formula & symmetry & system & theory & remark & result \\
\hline
cubic zirconium pyrophosphate & Pa-3 & free holes & HSE06 + SOC & The holes are so heavy that they may hop rather than move in bands, which the calculation assumes & peak thermoelectric power factor per relaxation time at 300 K 9.9 ×10¹⁰ W/(m K² s); peak thermoelectric power factor per relaxation time at 600 K 9.5 ×10¹⁰ W/(m K² s); peak thermoelectric power factor per relaxation time at 900 K 10 ×10¹⁰ W/(m K² s) \\
K5AuAs2 & P63/mmc & holes & HSE06 + SOC & - & peak thermoelectric power factor per relaxation time at 300 K 17 ×10¹⁰ W/(m K² s); peak thermoelectric power factor per relaxation time at 600 K 19 ×10¹⁰ W/(m K² s); peak thermoelectric power factor per relaxation time at 900 K 19 ×10¹⁰ W/(m K² s) \\
BaS4O13 & C2/c & free holes & r2SCAN + SOC & The holes are so heavy that they may hop rather than move in bands, which the calculation assumes & peak thermoelectric power factor per relaxation time at 300 K 4.9 ×10¹⁰ W/(m K² s); peak thermoelectric power factor per relaxation time at 600 K 4.5 ×10¹⁰ W/(m K² s); peak thermoelectric power factor per relaxation time at 900 K 3.7 ×10¹⁰ W/(m K² s) \\
Bi2Sb2Te3Se3 & R3m & holes & HSE06 + SOC & - & peak thermoelectric power factor per relaxation time at 300 K 8.0 ×10¹⁰ W/(m K² s); peak thermoelectric power factor per relaxation time at 600 K 18 ×10¹⁰ W/(m K² s); peak thermoelectric power factor per relaxation time at 900 K 26 ×10¹⁰ W/(m K² s) \\
Ba6Nb2O11 & P1 & free holes & r2SCAN + SOC & The holes are so heavy that they may hop rather than move in bands, which the calculation assumes & peak thermoelectric power factor per relaxation time at 300 K 5.3 ×10¹⁰ W/(m K² s); peak thermoelectric power factor per relaxation time at 600 K 3.9 ×10¹⁰ W/(m K² s); peak thermoelectric power factor per relaxation time at 900 K 3.5 ×10¹⁰ W/(m K² s) \\
ordered Bi2Te2.5S0.5 & Cm & free holes & HSE06 + SOC & - & peak thermoelectric power factor per relaxation time at 600 K 27 ×10¹⁰ W/(m K² s); peak thermoelectric power factor per relaxation time at 900 K 40 ×10¹⁰ W/(m K² s) \\
SnNS & P21/c & electrons & HSE06 + SOC & - & peak thermoelectric power factor per relaxation time at 900 K 97 ×10¹⁰ W/(m K² s) \\
CuIn2PSe2 & I-4m2 & free holes & HSE06 + SOC & - & peak thermoelectric power factor per relaxation time at 300 K 9.9 ×10¹⁰ W/(m K² s); peak thermoelectric power factor per relaxation time at 600 K 30 ×10¹⁰ W/(m K² s); peak thermoelectric power factor per relaxation time at 900 K 52 ×10¹⁰ W/(m K² s) \\
Cs2S2O8 & P21/c & holes & HSE06 + SOC & The holes are so heavy that they may hop rather than move in bands, which the calculation assumes & peak thermoelectric power factor per relaxation time at 300 K 3.4 ×10¹⁰ W/(m K² s); peak thermoelectric power factor per relaxation time at 600 K 2.8 ×10¹⁰ W/(m K² s); peak thermoelectric power factor per relaxation time at 900 K 2.2 ×10¹⁰ W/(m K² s) \\
SrBe3O4 & P-62c & free holes & HSE06 + SOC & - & peak thermoelectric power factor per relaxation time at 900 K 46 ×10¹⁰ W/(m K² s) \\
TiP-type HfAs & - & free holes & HSE06 + SOC & - & peak thermoelectric power factor per relaxation time at 600 K 0.056 ×10¹⁰ W/(m K² s) \\
RbLiMoO4 & Cc & holes & HSE06 + SOC & The holes are so heavy that they may hop rather than move in bands, which the calculation assumes & peak thermoelectric power factor per relaxation time at 300 K 8.7 ×10¹⁰ W/(m K² s); peak thermoelectric power factor per relaxation time at 600 K 9.2 ×10¹⁰ W/(m K² s); peak thermoelectric power factor per relaxation time at 900 K 8.7 ×10¹⁰ W/(m K² s) \\